DFT results

We ran HSE06 on Ba$_2$CaCuSb$_2$F$_{14}$ (space group C2/c) and found that its calculated min. direct gap is 4.18 eV and its calculated band-gap energy (incl. SOC) is 4.18 eV.

We ran r2SCAN+rVV10 on Rb2NaAlSb2 (space group Ibam) and found that its calculated min. direct gap is 1.60 eV and its calculated band-gap energy (incl. SOC) is 1.36 eV.

We ran HSE06 on BeGaVO$_4$ (space group Cmcm) and found that its calculated min. direct gap is 3.49 eV.

We ran HSE06 on CsLiTcBr$_6$ (space group P312) and found that its calculated min. direct gap is 2.90 eV.

We ran HSE06 on K$_2$Zn$_2$MnTe$_4$ (space group C2/m) and found that its calculated min. direct gap is 1.62 eV and its calculated band-gap energy (incl. SOC) is 1.62 eV.

When spinel Na$_2$WO$_4$ is calculated with HSE06, the calculated min. direct gap is 6.76 eV, the calculated band-gap energy (incl. SOC) is 6.75 eV and the calculated spin-orbit-corrected direct band-gap energy is 6.75 eV.

When HgCrPuO$_6$ (space group C2/c) is calculated with r2SCAN+U, the calculated min. direct gap is 0.56 eV and the calculated band-gap energy (incl. SOC) is 0.46 eV.

We ran r2SCAN+rVV10 on Fr$_6$Po$_2$O (space group P$\bar{3}$m1) and found that its calculated min. direct gap is 1.46 eV, its calculated band-gap energy (incl. SOC) is 0.91 eV and its calculated spin-orbit-corrected direct band-gap energy is 0.96 eV.

We ran HSE06 on BaZnTiF7 (space group P21/c) and found that its calculated min. direct gap is 3.44 eV.

When SnNTe (space group P2$_1$/c) is calculated with HSE06, the calculated min. direct gap is 0.92 eV, the calculated band-gap energy (incl. SOC) is 0.77 eV and the calculated spin-orbit-corrected direct band-gap energy is 0.77 eV.

When bonshtedtite (Na$_3$Fe(CO$_3$)(PO$_4$)) is calculated with HSE06, the calculated min. direct gap is 4.04 eV.

When AcSbO$_2$Se (space group Cmcm) is calculated with HSE06, the calculated min. direct gap is 3.20 eV, the calculated band-gap energy (incl. SOC) is 3.00 eV and the calculated spin-orbit-corrected direct band-gap energy is 3.09 eV.

We ran HSE06 on Y$_6$CdSi$_2$S$_{14}$ (space group P3) and found that its calculated min. direct gap is 3.03 eV and its calculated band-gap energy (incl. SOC) is 2.95 eV.

When Ag$_3$AsSe$_3$ (space group R3c) is calculated with HSE06, the calculated min. direct gap is 1.89 eV and the calculated band-gap energy (incl. SOC) is 1.46 eV.

When SrAtF (space group P4/nmm) is calculated with HSE06, the calculated min. direct gap is 4.21 eV, the calculated band-gap energy (incl. SOC) is 3.26 eV and the calculated spin-orbit-corrected direct band-gap energy is 3.26 eV.

We ran HSE06 on BaNdAgTe$_2$Se (space group Cmcm) (remark: 4f levels left out) and found that its calculated min. direct gap is 1.89 eV, its calculated band-gap energy (incl. SOC) is 1.24 eV and its calculated spin-orbit-corrected direct band-gap energy is 1.70 eV.

When CaTh(PO$_4$)$_2$ (space group P$\bar{1}$) is calculated with HSE06, the calculated min. direct gap is 6.97 eV, the calculated band-gap energy (incl. SOC) is 7.00 eV and the calculated spin-orbit-corrected direct band-gap energy is 7.00 eV.

We ran HSE06 on SrZnOSe (space group Cmc2$_1$) and found that its calculated min. direct gap is 3.20 eV and its calculated band-gap energy (incl. SOC) is 3.15 eV.

We ran HSE06 on RbIrPoO$_6$ (space group P312) and found that its calculated min. direct gap is 0.91 eV.

We ran HSE06 on C$_8$H$_4$Cl$_2$S$_8$ (space group C2/m) and found that its calculated min. direct gap is 0.23 eV, its calculated band-gap energy (incl. SOC) is 0.10 eV and its calculated spin-orbit-corrected direct band-gap energy is 0.23 eV.

When Ca$_2$SbBr (space group C2/c) is calculated with HSE06, the calculated min. direct gap is 1.66 eV, the calculated band-gap energy (incl. SOC) is 1.58 eV and the calculated spin-orbit-corrected direct band-gap energy is 1.58 eV.

We ran HSE06 on AgSc(SeO$_4$)$_2$ (space group C2/m) and found that its calculated min. direct gap is 4.21 eV and its calculated band-gap energy (incl. SOC) is 3.92 eV.

When CaLaON (space group Pmma) is calculated with HSE06, the calculated min. direct gap is 2.36 eV and the calculated band-gap energy (incl. SOC) is 2.31 eV.

When Hf$_2$FePdSb$_2$ (space group I$\bar{4}$2d) is calculated with HSE06, the calculated min. direct gap is 1.45 eV, the calculated band-gap energy (incl. SOC) is 1.20 eV and the calculated spin-orbit-corrected direct band-gap energy is 1.44 eV.